First-principles data

Calculations on single Ag atom on freestanding pristine monolayer 1H-WSe2 (at the transition state for passing through) with r2SCAN+rVV10 yield a sheet distortion energy (E_dist) of 6.02 eV.
Calculations on single Co atom on freestanding pristine monolayer 1T-TiS2 (at the transition state for passing through) with r2SCAN+rVV10 yield a sheet distortion energy (E_dist) of 2.10 eV.
Calculations on one Nb atom on freestanding graphene with a single C vacancy surrounded by 3 substitutional N atoms in place of its rim atoms (at the transition state for passing through) with r2SCAN+rVV10 (remark: the saddle is unconfirmed) yield a sheet distortion energy (E_dist) of 3.59 eV.
Calculations on a lone rhodium (Rh) atom on free-standing monolayer h-BN with a six-atom vacancy (one ring) singly H-terminated at each of 6 rim atoms (at the transition state for passing through) with r2SCAN+rVV10 yield a sheet distortion energy (E_dist) of 0.33 eV.
Calculations on one lithium atom on an unsupported, defect-free monolayer of GaS (at the transition state for passing through) with r2SCAN+rVV10 yield a sheet distortion energy (E_dist) of 1.87 eV.
Calculations on single V atom on freestanding pristine monolayer 1H-MoTe2 (at the transition state for passing through) with r2SCAN+rVV10 yield a sheet distortion energy (E_dist) of 2.62 eV.
With r2SCAN+rVV10, we obtain for single Hf atom on freestanding 1T-PtSe2 monolayer with two Se vacancies at nearest sites on opposite faces (at the transition state for passing through) a sheet distortion energy (E_dist) of 3.41 eV.
Calculations on one W atom on free-standing monolayer 1H-MoS2 with one S vacancy in the top face, under 6% biaxial tensile strain (at the transition state for passing through) with r2SCAN+rVV10 yield a sheet distortion energy (E_dist) of 2.26 eV.
With r2SCAN+rVV10, we obtain for single Zr atom on freestanding 1H-MoS2 monolayer with two adjacent S vacancies in the top S layer (at the transition state for passing through) a sheet distortion energy (E_dist) of 5.35 eV.
With r2SCAN+rVV10, we obtain for one Mo atom on free-standing monolayer 1T-SnS2 with one S vacancy in the upper face (at the transition state for passing through) (remark: the highest hop lies on one face, not in the crossing) a sheet distortion energy (E_dist) of 2.18 eV.
With r2SCAN+rVV10, we obtain for a single Y atom on free-standing graphene with an O-doped divacancy (4 rim C atoms replaced by O) (at the transition state for passing through) a sheet distortion energy (E_dist) of 5.61 eV.
With r2SCAN+rVV10, we obtain for one Na atom on free-standing monolayer 1H-WSe2 with two neighbouring Se vacancies in the upper face (at the transition state for passing through) a sheet distortion energy (E_dist) of 5.69 eV.
Calculations on isolated Al atom on defective free-standing ML 1H-NbS2 (one V_S, upper S sublayer) (at the transition state for passing through) with rev-vdW-DF2 yield a sheet distortion energy (E_dist) of 4.15 eV.
Calculations on one Cs atom on free-standing monolayer 1H-NbS2 with one S vacancy in the upper face (at the transition state for passing through) with rev-vdW-DF2 yield a sheet distortion energy (E_dist) of 5.22 eV.
With rev-vdW-DF2, we obtain for single V atom on freestanding pristine monolayer 1H-TaS2 (at the transition state for passing through) a sheet distortion energy (E_dist) of 4.89 eV.
Calculations on one Ir atom on free-standing monolayer 1H-TaS2 with O in place of one S of the upper face (at the transition state for passing through) with rev-vdW-DF2 yield a sheet distortion energy (E_dist) of 4.34 eV.
With r2SCAN+rVV10, we obtain for lone antimony adatom on suspended monolayer 1H-MoSe2 with one oxygen dopant replacing an Se atom of the upper face (at the transition state for passing through) a sheet distortion energy (E_dist) of 6.35 eV.
Calculations on one Mo atom on free-standing monolayer 1H-MoS2 with two neighbouring S vacancies in the upper face (at the transition state for passing through) with r2SCAN+rVV10 yield a sheet distortion energy (E_dist) of 4.33 eV.
Calculations on Cu single atom on freestanding 1H-MoS2 (monolayer) with a 21.8° tilt grain boundary of 5-7 dislocation cores and S-S bonds (at the transition state for passing through) with r2SCAN+rVV10 yield a sheet distortion energy (E_dist) of 1.11 eV.
With r2SCAN+rVV10, we obtain for one oxygen atom on defect-free free-standing single-layer hexagonal BN (at the transition state for passing through) (remark: bonds of the sheet break open) an E_def(sheet) of 6.51 eV and a net magnetic moment of 0.00 μ_B.
With rev-vdW-DF2, we obtain for one Sc atom on free-standing monolayer 1H-TaS2 with two S vacancies, one in each face and as close as they can be (at the transition state for passing through) a sheet distortion energy (E_dist) of 3.03 eV.
Calculations on isolated Cs atom on defective free-standing ML 1H-MoS2 (one V_S, upper S sublayer) (at the transition state for passing through) with r2SCAN+rVV10 yield a sheet distortion energy (E_dist) of 7.99 eV.
Calculations on single Au atom on freestanding pristine monolayer 1T-ZrS2 (at the transition state for passing through) with r2SCAN+rVV10 yield a sheet distortion energy (E_dist) of 3.49 eV.
Calculations on single Co atom on freestanding h-BN monolayer with a 21.8° tilt grain boundary of pentagon-heptagon (5-7) pairs containing B-B bonds (at the transition state for passing through) with r2SCAN+rVV10 yield a sheet distortion energy (E_dist) of 4.48 eV.